Calculated properties

ordered Mg$_3$Sb$_{0.5}$As$_{1.5}$ (R-3m) by r2SCAN (remark: doubtful: the cell and its end members may not have kept one structure) => formation energy referenced to the Pn-3m phases of Mg$_3$As$_2$ and Mg$_3$Sb$_2$ 5.411 meV per atom